Simulation summary

## SiCO₄ (C222₁, #20), B(C), 1 of 4 replaced
DFT (PBEsol) results
ΔE_sub: -1.84 eV

## 15R-SiC (R3m), B substituting for Si (site 4 of 5), 1 in 20
DFT (PBE) results
ΔE_sub: 2.40 eV

## Zn2GaAl3O8 (R-3m), Cu substituting for Zn, 1 in 4
DFT (PBE) results
ΔE_sub: 2.57 eV

## ordered Sn₀.₁₂₅Ge₀.₂₅Si₀.₆₂₅ (P3m1, #156), Al(Ge) (next to 1 Ge and 3 Si), 1 of 8 replaced
PET-OMat-S (machine-learned potential) results
ΔE_sub: 0.18 eV

## KBi2 (Fd-3m), Sb substituting for Bi, 1 in 16
DFT (PBE) results
ΔE_sub: 0.05 eV

## δ-titanium hydride, N(H), 1 of 16 replaced
DFT (PBEsol) results
ΔE_sub: -0.97 eV

## HfSnZr₂O₆S₂ (Fmm2, #42), Cu(Zr), 1 of 4 replaced
r2SCAN meta-GGA results
remark: doubtful: it includes the strain energy of another functional's geometry
ΔE_sub: 8.92 eV

## ordered W₀.₅Mo₀.₅Se₀.₅S₀.₅Te (P3m1, #156), Cl(Se), 1 of 4 replaced
DFT-LDA results
remark: doubtful: it includes the strain energy of another functional's geometry
ΔE_sub: 0.18 eV

## hafnium titanium carbide Hf₂TiC₃ (P2/m, #10), Mo(Ti), 1 of 4 replaced
DFT (PBEsol) results
ΔE_sub: 1.43 eV

## ordered Ge₀.₅Sn₀.₅S₀.₅Te₀.₅ (R3m, #160), N(S), 1 of 7 replaced
DFT (PBE) results
remark: doubtful
ΔE_sub: 2.35 eV

## calcium indium oxide Ca₂In₂O₅ (Ima2, #46), Ge(In) (4-fold site), 1 of 8 replaced
PET-OMat-S (machine-learned potential) results
ΔE_sub: -0.21 eV

## B20 RhSi (P213), Ga substituting for Si, 1 in 16
r2SCAN meta-GGA results
remark: doubtful: it includes the strain energy of another functional's geometry
ΔE_sub: 0.12 eV

## ordered Zr₀.₅Ti₀.₅GeSi (C2, #5), As(Si) (14-fold site), 1 of 12 replaced
r2SCAN meta-GGA results
ΔE_sub: -0.45 eV

## TaMoS4 (P-6m2), Nb substituting for Mo, 1 in 4
optB88-vdW results
remark: doubtful: it includes the strain energy of another functional's geometry
ΔE_sub: -0.74 eV

## palladium silicide (Fm-3m, #225), Au(Pd), 1 of 16 replaced
DFT (PBE) results
remark: doubtful: it includes the strain energy of another functional's geometry
ΔE_sub: 1.14 eV

## Pb3S2Se (P-3m1), Cl substituting for S, 1 in 8
optB88-vdW results
remark: doubtful
ΔE_sub: -0.19 eV

## Mg-Au-Pb-Sn compound MgAu₂PbSn₂ (R3m, #160), Cd(Pb), 1 of 4 replaced
DFT (PBE) results
remark: doubtful: it includes the strain energy of another functional's geometry
ΔE_sub: -0.14 eV

## TiSiC2 (P3m1), P substituting for C (next to 1 Si and 3 Ti), under -1.5% of biaxial strain in the (0001) plane (on the ordered crystal's own axes), 1 in 16
DFT (PBEsol) results
ΔE_sub: 1.09 eV

## cubic yttrium oxide, Ti(Y) (site 2 of 2), 1 of 16 replaced
DFT (PBEsol) results
remark: doubtful: it includes the strain energy of another functional's geometry
ΔE_sub: 2.56 eV

## Y₂CH₂ (P-3m1, #164), Si(C), 1 of 6 replaced
DFT (PBEsol) results
ΔE_sub: 0.62 eV

## BaMn2P2 (I4/mmm), As substituting for P, 1 in 10
revPBE results
remark: doubtful: it includes the strain energy of another functional's geometry
ΔE_sub: 0.76 eV

## potassium mercury phosphide K₄HgP₂ (R-3m, #166), Sr(K) (10-fold site), 1 of 16 replaced
PBE+D3(BJ) results
remark: doubtful: it includes the strain energy of another functional's geometry
ΔE_sub: -0.31 eV

## NaCrS2 (R-3m), P substituting for S, under -3% of biaxial strain in the (0001) plane, 1 in 14
PET-OMat-S (machine-learned potential) results
ΔE_sub: 1.76 eV

## lithium titanium oxide LiTiO₂ (P4/mmm, #123), H(O) (next to 4 Li and 2 Ti), 1 of 16 replaced
SevenNet-l3i5 (machine-learned potential) results
ΔE_sub: 4.89 eV

## ordered MoS₀.₂₅Se₀.₇₅Te (P3m1, #156), Br(Te) (site 4 of 4), 1 of 12 replaced
DFT-LDA results
remark: doubtful: it includes the strain energy of another functional's geometry
ΔE_sub: 0.17 eV

## rhombohedral antimony telluride, Se(Te) (3-fold site), 1 of 21 replaced
revTPSS results
remark: doubtful: it includes the strain energy of another functional's geometry
ΔE_sub: -0.16 eV

## GeSb₂Se₄, As(Se) (next to 3 Ge) in a sheet, 1 of 16 replaced
PET-OMat-S (machine-learned potential) results
ΔE_sub: 1.10 eV

## PdZnAl4 (I222), Mg substituting for Zn, under -1.2% of biaxial strain in the (100) plane, 1 in 4
PET-OMAD-S (machine-learned potential) results
ΔE_sub: 0.82 eV

## Zn6S2Se3Te (P3m1), Sb substituting for Se (site 1 of 3), 1 in 9
r2SCAN meta-GGA results
ΔE_sub: 2.63 eV

## Fe-Co compound Fe₇Co (Im-3m, #229), Ru(Co), 1 of 4 replaced
PET-OMat-S (machine-learned potential) results
ΔE_sub: 0.56 eV

## Nb-Sn-Pb compound Nb₆SnPb (Pm-3, #200), In(Sn), 1 of 4 replaced
PET-MAD-S 1.6 (machine-learned potential) results
ΔE_sub: 0.61 eV

## InPS₄ (I-4, #82), Si(P), 1 of 5 replaced
PET-OMAD-S (machine-learned potential) results
ΔE_sub: -0.51 eV